NO2SrTa (I4cm, #108), C incorporated on the N sublattice (CN), 1 out of 8 / r2SCAN+D3(BJ)-ATM / total spin moment per cell: 1 μ_B / highest spin magnetic moment among all atomic sites: 0.418 μ_B
zinc gallate (Imma, #74), neutral vacancy on the Ga sublattice (VGa) (4-fold site), 28-atom supercell / DFT (PBEsol) / total spin moment per cell: 3 μ_B / highest spin magnetic moment among all atomic sites: 0.498 μ_B
cesium tetrafluoroaluminate (P-62m, #189), Zn incorporated on the Al sublattice (ZnAl), 1 out of 6 / DFT (r2SCAN) / total spin moment per cell: 1 μ_B / highest spin magnetic moment among all atomic sites: 0.276 μ_B
ilmenite lithium niobate, Ir incorporated on the Nb sublattice (IrNb), 1 out of 8 / DFT (LDA) / total spin moment per cell: 2 μ_B / highest spin magnetic moment among all atomic sites: 1.016 μ_B
N6Zn (P1, #1), In incorporated on the Zn sublattice (InZn), 1 out of 4 / vdW-DF-cx / total spin moment per cell: 0.999 μ_B / highest spin magnetic moment among all atomic sites: 0.337 μ_B
C5GeSi5Sn (P3, #143), B incorporated on the C sublattice (BC) (site 2 of 3), 1 out of 30 / DFT (PBEsol) (remark: doubtful: the moment doesn't fit the electron count, so bands are partly filled on this k-mesh) / total spin moment per cell: 0.554 μ_B / highest spin magnetic moment among all atomic sites: 0.072 μ_B
CrO4ScZn (Imma, #74), F incorporated on the O sublattice (FO) (next to 2 Cr, 1 Sc and 1 Zn), 1 out of 16 / DFT (PBEsol) (remark: doubtful) / total spin moment per cell: 0.004 μ_B / highest spin magnetic moment among all atomic sites: 2.617 μ_B
CsF6Re (R-3, #148), Br incorporated on the F sublattice (BrF), 1 out of 18 / DFT (r2SCAN) / total spin moment per cell: 6 μ_B / highest spin magnetic moment among all atomic sites: 1.658 μ_B
Al2AsGa2P3 (Cmm2, #35), neutral Al on the As site (AlAs), 32-atom supercell / DFT (PBEsol) (remark: doubtful: the moment doesn't fit the electron count, so bands are partly filled on this k-mesh) / total spin moment per cell: 0.889 μ_B / highest spin magnetic moment among all atomic sites: 0.135 μ_B
FeRh4 (I4/mmm, #139), neutral N interstitial (N(i)), 25-atom supercell / hybrid DFT (HSE06) (remark: not the ground state) / total spin moment per cell: 19.67 μ_B / highest spin magnetic moment among all atomic sites: 3.611 μ_B
C3N6Y2 (C2/m), Mn-on-Y substitution, with 25% manganese / BEEF-vdW / total spin moment per cell: 4 μ_B / highest spin magnetic moment among all atomic sites: 3.847 μ_B
B20 cobalt monosilicide, Fe incorporated on the Si sublattice (FeSi), 1 out of 16 / DFT (r2SCAN) (remark: doubtful: the moment doesn't fit the electron count, so bands are partly filled on this k-mesh) / total spin moment per cell: 5.554 μ_B / highest spin magnetic moment among all atomic sites: 3.160 μ_B